Calculated properties

Li5Fe3F12 (P1), ion: Li, by: vacancy, directions: 1 by a learned potential (on structures that it relaxed and DFT didn't) → Li vacancy migration barrier along the lowest-energy path (machine-learning potential) 0.32 eV
LiSc2NbO6 (Pmn21), ion: Li, by: vacancy, directions: 1 by a learned potential (on structures that it relaxed and DFT didn't) → Li vacancy migration barrier along the lowest-energy path (machine-learning potential) 0.92 eV